Simulation summary

amorphous HfO2 film surface with an areal OH density of 6.7/nm², reaction O-[C3H9Si]* + HfCp(OMe)3 → O-Hf(C5H5)(OMe)2* + [C3H9Si]OMe (HfCp(OMe)3 = (cyclopentadienyl)trimethoxohafnium) at a full inhibitor layer of (dimethylamino)trimethylsilane (bound by SiMe3(NMe2) + H* → SiC3H9* + C2H7N; 2.5 per nm²), 1.19 nm² supercell by r2SCAN+rVV10 (remark: not checked against measurements; one patch of a glass that a learned potential made) => adsorbed-product state energy with respect to the isolated reactants -0.09 eV
bare TiN(100) surface, reaction MoCl5 → MoCl4* + Cl* at a full inhibitor layer of phenylphosphonic acid (bound by PhPO3H2 → PC6H6O3* + ½ H2; 4.5 per nm²), less one molecule per cell,, 1.78 nm² supercell by optB88-vdW//r2SCAN+rVV10 (remark: not checked against measurements; a product has no bond to the surface, and might desorb) => adsorbed-product state energy with respect to the isolated reactants -2.26 eV